Computed values

r²SCAN run on Hf3AlC2 MAX phase (P63/mmc) finished: magnetic moment per atom = 0.00 Bohr magnetons per atom
GGA-PBEsol run on Zr3Ge2C2 (R-3m) finished: bulk elastic modulus = 147 GPa
r2SCAN+rVV10 run on CsCd4Al5Te12 (P1), (1-43) surface (remark: a learned potential puts a cut that couldn't be used 0.08 J/m² lower) finished: ionization potential (semilocal DFT) = 5.56 eV, electron affinity at the semilocal level = 3.21 eV
r²SCAN run on Y3ScO6(111) surface (Ia-3) finished: r²SCAN adsorption energy E_ads of molecularly adsorbed H2 = -0.12 eV
RPBE run on Ti4GaGe3Sb3Te(001) surface (P-4m2), slab: large finished: ΔE_O (RPBE) = 0.30 eV
r²SCAN run on YHf2Re6 (I4_1/amd) finished: V/N = 17.6 Å³/atom
the study of a defect in HSE06 (with r2SCAN+rVV10's lattice and size correction) run on Te7O6F30 (P-1), point defect I_Te finished: HSE06 acceptor ionisation energy of the defect, measured from the top of the valence band = 3.48 eV, min(ET − EV, EC − ET) for the deepest defect level in HSE06 = 2.15 eV, impurity donor depth below the bottom of the conduction band with the HSE06 hybrid functional = 2.15 eV
r2SCAN+rVV10 run on Al(NH3)PO4 (P3), (01-12) surface finished: surface energy γ = 0.90 J m⁻²
r²SCAN run on Ho4IrAl (F-43m) finished: bulk elastic modulus = 73 GPa
r²SCAN run on Na2Ca4(O2)5(100) surface (P2_1/c) finished: ionization potential (IP) = 2.65 eV
HSE06 run on Li4BaSrCaSi2N6 (C2) finished: calculated band-gap energy = 3.16 eV
r2SCAN+rVV10 run on Cu2MgSnS4 (I-42m) finished: heat of formation = -0.74 eV atom⁻¹
r²SCAN run on ThCu4In (F-43m) finished: heat of formation = -0.14 eV atom⁻¹
r²SCAN run on TaMoN2 (C2/m) finished: modulus of rigidity (G) = 174 GPa, Young's modulus = 438 GPa
r²SCAN run on CuBe2P2N5 (Cmc21) finished: magnetic moment per atom = 0.00 Bohr magnetons per atom
r²SCAN run on Mn2GaCrS4 (P21/m) finished: V/N = 21.0 Å³/atom
r²SCAN run on TlBi4In7S18 (Pm) finished: ρ = 5.46 g cm⁻³, E_compound − E_competing phases = 28 meV/atom, cohesive energy (E_coh) = 3.30 eV atom⁻¹
r2SCAN+rVV10 run on T12-Ge finished: calculated min. direct gap = 0.97 eV
r2SCAN+U run on CoOF (Pmn21), (010) surface finished: ionization potential (IP) = 8.41 eV
r²SCAN run on Cr2V4N7(10-17) surface (P-6m2) finished: surface energy γ = 2.69 J m⁻²
r²SCAN run on Ti7O13 (C2/m) finished: ρ = 4.05 g cm⁻³, E_compound − E_competing phases = 29 meV/atom, cohesive energy (E_coh) = 6.75 eV atom⁻¹, DOS at the Fermi level = 0.23 per eV per atom [experimental value: Ti7O13 (triclinic, P-1): cohesive energy 6.5599 eV per atom (0 K)]
r²SCAN run on TiW2N4 (Pnnm) finished: bulk elastic modulus = 282 GPa
r²SCAN run on SrMg2Al2N4(130) surface (P4/m) finished: surface energy γ = 1.51 J m⁻²
r²SCAN run on RuIrSb2Te2 (P21/c) finished: bulk elastic modulus = 120 GPa